First-principles data

| crystal | space group | system | functional | remark | result |
|---|---|---|---|---|---|
| AgBa2CuP2 | P-6m2 | - | HISS | doubtful | calculated smallest direct gap 1.321 eV |
| Ba2Au2Sn | Immm | +3% biaxial strain in the (100) plane | DFT (r2SCAN) | without LO-TO splitting | top optical phonon 94 cm⁻¹ |